Simulation summary

At the DFT-PBEsol level, PtCa₈ (space group #225) shows a lowest optical phonon frequency at Γ (imaginary shown as negative) of 65.58 1/cm.
At the MACE-MPA-0 (machine-learned potential) level, Ga₄Sc₂Er (space group #139) shows a ΔE_f of -0.61 eV/atom.
At the DFT-PBEsol level, PtPd₃CoNi₅ (space group #25) shows a cell volume per atom of 12.3 Å3/atom.
According to DFT-PBEsol, MnCo3Al2 (space group P4/mmm) has a m_L (most magnetic element) of 0.012 μ_B, an isotropic Poisson ratio (VRH) of 0.260, a longitudinal sound velocity v_l (polycrystalline) of 7.107 km/s, an isotropic aggregate V_S of 4.048 km/s and a Debye characteristic temperature from elastic data of 598.5 K.